Simulation summary

Pb4B5P5O24 (C2, No. 5)
functional: r2SCAN
magnetic moment: 0.00 μ_B/atom

Nb4WRe2Ru (I4/mmm, No. 139)
functional: r2SCAN
energy width of the hyperbolic regime: 0.00 eV
chroma: 4
color coordinate L*: 83
CIE a*: -1
colour coordinate b*: 4
minimum plasma energy over polarizations: 4.89 eV

MgPd2Sb (Fm-3m, No. 225)
functional: r2SCAN
solar absorption efficiency of a flat surface: 43 %
plasmonic quality factor −ε_1/ε_2 at 633 nm: 0.00
reflectance at 633 nm: 39 %
visible light transmittance of a film 10 nm thick: 27 %
reflectivity difference ΔR between polarisations at λ = 633 nm: 0 points

Li6PtTe2 (Fm-3m, No. 225)
functional: PBE
E_f: -0.51 eV atom⁻¹

Ta2NbSe2 (I4/mmm, No. 139)
functional: r2SCAN, from the Fermi surface
average Drude plasma frequency: 4.43 eV

Li3(N3)Cl2 (C2/m)
functional: r2SCAN
remark: without LO-TO splitting
maximum zone-center phonon frequency (no LO-TO splitting): 2207 cm^-1

La2AlSi (Amm2, No. 38)
functional: PBEsol
phonon-limited resistivity along the most conductive direction at 300 K: 51.51 μΩ-cm
ratio of the resistivity along the least conductive direction to that along the most conductive: 2.15
electron-phonon resistivity at 77 K in the Ziman approximation: 14.22 μΩ-cm
phonon-limited TCR at 300 K: 0.35 % per K
Drude transport lifetime τ_tr at T = 300 K: 7.1 fs
plasma frequency (PBEsol): 3.05 eV

La3AgSiSe7 (P63, No. 173)
functional: r2SCAN+rVV10
magnetic moment: 0.00 μ_B/atom

K4HfTe3Br2 (Cmcm)
functional: r2SCAN+rVV10
E_f: -1.47 eV atom⁻¹

Ca2Mg(BO3)2 (R-3m)
functional: r2SCAN
average volume per atom: 10.5 Å³ per atom

SrIn2P2 (P63/mmc, No. 194), temperature: 300
functional: Boltzmann equation in PET-OMAD (on a structure that the potential relaxed and DFT didn't)
Tr(κ_L)/3 at 300 K (BTE, ML interatomic potential): 5.90 W/(m K)
maximum directional lattice thermal conductivity κ_lat at T = 300 K (BTE with MLIP force constants): 6.20 W/(m K)
smallest eigenvalue of κ_lat (ML potential, phonon BTE, T = 300 K): 5.10 W/(m K)
κ_L anisotropy (max/min) at 300 K from the phonon BTE with an ML potential: 1.21
average isotopically pure lattice thermal conductivity at 300 K (BTE, machine-learning potential): 5.90 W/(m K)
mode-averaged relative phonon linewidth ⟨Γ/ω⟩ (MLFF + BTE, 300 K): 1.4 %

Na3BAs2 (R-3c, No. 167)
functional: r2SCAN+rVV10
average volume per atom: 24.0 Å³ per atom

Cs2TlSbBr6 (Fm-3m, No. 225)
functional: HSE06
E_f: -1.26 eV atom⁻¹

BeThB2O6 (Pca21, No. 29), without spin polarization
functional: r2SCAN
average volume per atom: 8.7 Å³ per atom

hexagonal MnTe
functional: HSE06
ρ_calc: 6.05 g/cc
experiment: density = 6 g/cm³ (hexagonal, 298 K)

Na4TiSe4 (Pnma), gap: HSE06, wavelength: 589, thickness: 500
functional: r2SCAN with spin-orbit coupling, by independent particles and with the shift to HSE06's gap, where absorption reaches 1 per μm
optical absorption edge (taken at α = 1 μm⁻¹, SOC included): 3.11 eV